Simulation summary

With ωB97X-D3(BJ), we obtain for the gas-phase reaction Mo((CH3)3CN)2(N(CH3)2)2 + N2H4 ⟶ Mo((CH3)3CNH)((CH3)3CN)(N(CH3)2)2(NH2NH), an addition a Hirshfeld partial charge on the Mo atom of the first reactant of 0.76 e, a H–N interatomic distance for the bond undergoing reaction in the second reactant of 1.02 angstrom and a H-N Mayer BO (reacting bond, reactant 2) of 0.99.

Calculations on the gas-phase addition Mo((CH3)3CN)2Cl2 + CH3OH → Mo((CH3)3CNH)((CH3)3CN)(CH3O)Cl2 with ωB97X-D3(BJ) yield a Hirshfeld partial charge on the Mo atom of the first reactant of 0.70 e, a H–O interatomic distance for the bond undergoing reaction in the second reactant of 0.96 angstrom and a H-O Mayer BO (reacting bond, reactant 2) of 0.98.

With ωB97X-D3(BJ), we obtain for the gas-phase addition Mo((CH3)3CN)2Cl2 + H2O → Mo((CH3)3CNH)((CH3)3CN)(OH)Cl2 a Hirshfeld partial charge on the Mo atom of the first reactant of 0.70 e, a H–O interatomic distance for the bond undergoing reaction in the second reactant of 0.96 angstrom and a H-O Mayer BO (reacting bond, reactant 2) of 1.00.